| crystal | symmetry | theory | low-frequency dielectric constant |
|---|---|---|---|
| tetragonal LiAuS2 | P42/mmc | r2SCAN+rVV10 | 8.9 |
| tetragonal TiSnO4 | I-4m2 | r²SCAN | 53.0 |